Ca2CrSiN4 (space group C2) by r²SCAN+rVV10 (remark: the magnetic order is undecided) => largest atomic moment 1.60 μB, magnetisation 0.23 T, size of the spin polarisation at Fermi level 100 %, lead of parallel spins over the best other order 0.0 meV per magnetic atom
NaSrP (space group P63/mmc) by LAK => magnetic moment 0.0 μB/atom
Ca1 Cs1 N3 O6 (space group R3, no. 146) by HSE06 => theoretical least direct gap 4.83 eV, density 2.94 g/cm³, energy above competing phases 107 meV/atom
LuTiSn (space group I4/mmm) by r2SCAN => volume 23 Å³/atom
Ir1 Na1 Pb1 (space group P4/nmm, no. 129) by r2SCAN => volume 23 Å³/atom
TlF (space group Fm-3m) by HSEsol => magnetic moment 0.0 μB/atom
H6 P3 Rh1 (space group R-3c, no. 167) by HSE06 => theoretical least direct gap 2.17 eV
Fe1 Li2 O4 Si1 (space group P21/m, no. 11) by r²SCAN+U => formation energy -2.4 eV/atom
V2CrBC2 (space group Cmcm) by PBE => magnetic moment 0.0 μB/atom
Pt3 Sb4 U3 (space group I-43d, no. 220) by PBE => formation energy -0.6 eV/atom
Cr1 Li1 Mn3 Te5 (space group C2/m, no. 12) by r2SCAN => volume 24 Å³/atom
Ag1 Br2 Cs1 (space group P3221, no. 154) by r²SCAN+rVV10 => magnetic moment 0.0 μB/atom